DFT results

cubic BeTe in Fm3̄m; HSE06; crystal density: 6.00 g/cc; E_hull (compound itself excluded from the hull): 590 meV atom⁻¹ [experimental value: BeTe (zincblende, F-43m): density = 5.09 g/cm³ (calculated (X-ray) density)]
cubic Co₇Fe₉ in Pm3̄m; r2SCAN; shear modulus of elasticity: 121 GPa; modulus of elasticity: 304 GPa
triclinic Ca₃Fe₃N₅ in P1̄; r2SCAN; crystal density: 4.07 g/cc; E_hull (compound itself excluded from the hull): -60 meV atom⁻¹; E_coh: 4.75 eV per atom
HfZrN in Pmn21, (130) surface; r2SCAN; E_vac − EF: 3.15 eV